Compound  System  Functional  Remark  Result
hydroxylated monoclinic HfO2(001) surface (7.6 bridging OH/nm²)  C atom (bonded to 2 H, C and S) of intact adsorbed EtSH, surface concentration Γ = 0.95 nm⁻²  r2SCAN ΔSCF on r2SCAN+rVV10 geometries  not checked against measurements  C 1s CLS relative to C bonded to 2 H, C and S in gas-phase ethanethiol -0.65 eV; initial-state part of the C 1s shift (relative to C bonded to 2 H, C and S in gaseous EtSH) 0.65 eV; final-state (screening) part of the C 1s shift (relative to C bonded to 2 H, C and S in gaseous EtSH) -1.30 eV
bare (0001) face of beta-Si3N4  C atom (in C12H9Co2O6; bonded to O and Co; C-O 1.23 Å, C-Co 1.66 Å) of reacted dicobalt hexacarbonyl tert-butylacetylene (split into C12H9Co2O6 (on N and Si) and H (on N)), surface concentration Γ = 0.67 nm⁻²  PBEsol ΔSCF on r2SCAN+rVV10 geometries  not checked against measurements; the surface is metastable, as it has a lower form; other products may be lower; less sure, as electrons probably drifted into a level that the hole pulls down  core-level C 1s binding-energy shift (relative to C bonded to O and Co in gaseous CCTBA, a mean over 6 such atoms) -1.26 eV
Cl-terminated α-cristobalite SiO2(101) (4.9 Cl/nm²)  C atom (in CH3; bonded to 3 H, and to Si of the surface) of reacted AlMe3 (split into C2H6AlCl (with Cl from the slab, with no bond to the surface) and CH3 (on Si)), surface concentration Γ = 0.61 nm⁻²  r2SCAN ΔSCF on r2SCAN+rVV10 geometries  not checked against measurements; other products may be lower  C 1s XPS chemical shift vs. gas-phase Al(CH3)3 (its C bonded to 3 H and Al) 0.22 eV; C 1s XPS binding energy shift due to initial-state effects, relative to C attached to 3 H and Al in trimethylaluminum (TMA) vapor 1.01 eV; final-state relaxation contribution to the C 1s BE shift with respect to the C atom bonded to 3 H and Al in the gas-phase trimethylaluminium molecule -0.79 eV
hydroxylated α-Al2O3(0001) surface with 15.3 bridging OH groups per nm²  C atom (bonded to 3 H and C; one of 5 alike) of intact adsorbed Nb(OEt)5, surface concentration Γ = 0.73 nm⁻²  HSE06 ΔSCF on r2SCAN+rVV10 geometries  not checked against measurements  core-level C 1s binding-energy shift (relative to C bonded to 3 H and C in gaseous Nb(OEt)5) -1.01 eV
bare Cu(111)  C atom (in C6H16NSi; bonded to 3 H and C; one of 4 alike) of reacted SiH3(NiPr2) (split into C6H16NSi (on Cu) and H (on Cu)), coverage 1.14 per nm²  PBEsol ΔSCF on r2SCAN+rVV10 geometries  not checked against measurements; other products may be lower; the hole is probably overscreened in this small cell; a charge-transfer final state, so the main line may lie higher  C 1s binding energy shift with respect to C bound to 3 H and another C in gaseous SiH3(NiPr2) (adsorbate-free surface's work function added) -0.12 eV
bare, unpassivated (-111) surface of the monoclinic polymorph of ZrO2  C atom (in C5HF6O2; bonded to 3 F and C; one of 2 alike) of reacted hexafluoroacetylacetone (enol) (split into C5HF6O2 (on Zr) and H (on O)), surface concentration Γ = 0.75 nm⁻²  PBEsol ΔSCF on r2SCAN+rVV10 geometries  not checked against measurements; other products may be lower  core-level C 1s binding-energy shift relative to C bonded to 3 F and C in gaseous Hhfac, a mean over 2 such atoms -1.23 eV
adsorbate-free Si(100) with buckled Si-Si dimers in a p(2×2) arrangement  C atom (in C2H6N; bonded to 3 H and N; one of 2 alike) of reacted Ta(NMe2)5 (split into C6H18N3Ta (on Si) and 2 × C2H6N (on Si)), surface concentration Γ = 0.85 nm⁻²  r2SCAN ΔSCF on r2SCAN+rVV10 geometries  not checked against measurements; other products may be lower  C 1s XPS binding-energy shift relative to C bonded to 3 H and N in gas-phase pentakis(dimethylamino)tantalum -0.25 eV; initial-state part of the C 1s shift (relative to C bonded to 3 H and N in gaseous Ta(NMe2)5) 1.38 eV